Simulation summary

At the r2SCAN+SOC level, the (001) face of BeTl2GeTe4 [I-42m, #121] (9.8 Å thick film) (remark: doubtful: it includes the strain energy of another functional's geometry) shows a γ_surf of 0.52 J/m². According to rev-vdW-DF2, a nanosheet of ZrSnS3Se [Cm, #8] (2-layer-thick film) has an energy of cleavage of 0.36 J/m². At the HSE06 level, a neutral Ca vacancy in CaIn2TiO6 [R3] (40-atom cell, from the pure elements) (remark: doubtful: it includes the strain energy of another functional's geometry) shows an E_form of 9.77 eV. According to vdW-DF2, the (11-20) face of Ga4NP3 [P3m1, #156] (9.2 Å thick film) (remark: doubtful: it includes the strain energy of another functional's geometry) has a γ_surf of 0.39 J/m².